Computed values

[DFT (r2SCAN)] HfRh3 in Pm-3m (remark: not checked against measurements): A_FS (sum of spin-up and spin-down) = 41.2 Å⁻², mean Fermi velocity v_F = 5.73 ×10⁵ m/s, g(E_F), electronic density of states per atom at the Fermi level = 0.788 states/(eV atom)
[DD-r2SCAN] diamond cubic Si in Fd-3m, interstitial Nb, net spin 3 μB at charge +2 and 2 μB at charge +1 (remark: from an extrapolated curve; such barriers missed their lab check, and real ones can be far lower): classical electron trapping barrier from configuration-coordinate potential energy curves, defect charge +2 before capture = 2.02 eV
[ωB97M-V//ωB97X-D3(BJ)] gas-phase dissociative ionization e⁻ + CF3CH=CHCF3 → CF3CHCH + CF3⁺ + 2 e⁻, parent molecule: (E)-1,1,1,4,4,4-hexafluoro-2-butene: E_th (thermochemical, 0 K) = 13.63 eV
[RPBE//rev-vdW-DF2] reaction of Al(CH3CH(CH2)CH3)3F* with TaF4* to form Al(CH3CH(CH2)CH3)2F* and Ta(CH3CH(CH2)CH3)F4* on aluminum-terminated Al3Ta(110) (remark: this method puts whole depositions too far uphill): energy change of the surface reaction, each species adsorbed on its own = 0.01 eV
[ωB97M-V//r2SCAN+rVV10] OH-terminated a-WO3 (4.1 OH/nm²) as a model for tungsten native oxide, reaction MoOCl4 → MoOCl3* + Cl*, 1.46 nm² supercell (remark: not checked against measurements; one patch of a glass that a learned potential made): reaction energy from the separated reactants to the adsorbed products = -1.20 eV
[BEEF-vdW on rev-vdW-DF2 geometries] pristine Rh(111), ordered monolayer of the thiol C4H10S (R-SH → RS* + ½ H2, R = butyl) (remark: not checked against measurements; a small difference, which magnifies errors): reaction energy per additional molecule as coverage goes from 4.02 to 4.60 nm⁻² (negative if favourable) = -1.5 eV, reaction energy per additional molecule as coverage goes from 4.60 to 5.36 nm⁻² (negative if favourable) = -1.5 eV
[RPBE ΔSCF on r2SCAN+rVV10 geometries] pristine TiN (100) facet, C atom (bonded to 2 H and 2 C; 2.9 Å above the adsorbate-free surface's top heavy atom) of intact adsorbed butanal, adsorbed at a surface density of 0.86 × 10¹⁴ per cm² (remark: its lab check passed, but had no case like this; the hole is probably overscreened in this small cell): Fermi-referenced C 1s XPS binding energy calibrated to a single measured peak = 285.52 eV
[r2SCAN on r2SCAN+rVV10 geometries] hydroxylated α-cristobalite SiO2(101) (single silanols, 4.9 OH/nm²), N atom (in C10H24N3W; bonded to 2 C and W) of the adsorbed product of the step O-H* + W(NtBu)2(NMe2)2 → O-W(NtBu)2(NMe2)* + HNMe2, adsorbed at a surface density of 0.61 × 10¹⁴ per cm² (remark: the product may have lower forms): N Bader charge (ground state) = -1.24 e, Q_Bader of N (final state, incl. core-hole charge) = -1.17 e, extra electrons in the adsorbate's Bader volumes with the core hole relative to the ground state (overestimate of charge transfer) = 0.12
[transition-state theory on rev-vdW-DF2//r2SCAN+rVV10] OH-terminated amorphous HfO2 (6.7 OH nm⁻²), reaction O-H* + Ru(tmm)(CO)3 → O-Ru(CO)3(tmm·H)* (Ru(tmm)(CO)3 = tricarbonyl(trimethylenemethane)ruthenium) at a full inhibitor layer of acetylacetone (enol) (bound by Hacac + OH* → C5H7O2* + H2O; 3.3 per nm²), less one molecule per cell,, at a gas pressure of 10 Pa, in a 1.19 nm² simulation cell (remark: not checked against measurements; a higher saddle may lie on the way; an unconfirmed saddle; one patch of a glass that a learned potential made; the product can fall back, so it assumes a further step that takes 1 s; with estimated vibrations): log10 of the site-normalised net rate (s⁻¹) at 150 °C, parallel reactions not considered = -28.7, log10 of the site-normalised net rate (s⁻¹) at 250 °C, parallel reactions not considered = -26.0, log10 of the site-normalised net rate (s⁻¹) at 350 °C, parallel reactions not considered = -24.1
[r2SCAN-D4//PBE0-D3(BJ)] the gas-phase reaction BiMe2(NHMe) → BiMe2 + NHMe (remark: not checked against measurements): bond strength as the dissociation enthalpy at T = 298 K = 186.0 kJ mol⁻¹
[DFT (r2SCAN)] antimony interstitial in amorphous Al2O3, defect charge +2, energetically preferred site of each cell, arithmetic mean over cells (remark: a learned potential made the glass): q_Bader(Sb) = 1.34 e, total spin moment M_tot = 1 μ_B
[optB88-vdW//rev-vdW-DF2] reaction Al(CH3)2Cl* → Al(CH3)Cl* + CH3* on Al/Co-terminated CoAl(110) precovered with 1.9 (EtCp) per nm², surface cell area 1.6 nm² (remark: the same calculation in rev-vdW-DF2 missed its lab check on clean surfaces' barriers; the program warned about an electronic state; it may split as it lands): forward barrier E_a,fwd, referenced to the adsorbed reactant = 0.40 eV